First-principles data

Calculations on orthorhombic Ni2GeSi (No. 26) with BLYP (remark: doubtful: it includes the strain energy of another functional's geometry) yield a formation enthalpy of -0.15 eV atom⁻¹.
With MACE-MPA-0 (machine-learned potential), we obtain for trigonal CdZnSeTe (No. 156) a formation enthalpy of -0.58 eV atom⁻¹.
With PET-OMat-S+D3(BJ) (machine-learned potential), we obtain for cubic Al4SbAs3 (No. 215) a formation enthalpy of -0.30 eV atom⁻¹.
With MACE-MPA-0 (machine-learned potential), we obtain for a freestanding sheet of Pb4SO3 a formation enthalpy of -0.95 eV atom⁻¹.